Calculated properties

Formula; Method; Nearest-neighbour distance to Nb at the saddle point for the most facile hop [Å]; Height h at the TS of the most favorable hop, above the top atom of the clean surface [Å]; net atomic charge from Bader analysis at the saddle of the easiest hop [e]; Magnitude of the adatom's Hirshfeld spin moment at the transition state of the lowest-barrier hop [μB]
tantalum adatom on niobium (100); r2SCAN+rVV10; 2.56; 1.30; -0.45; 0.00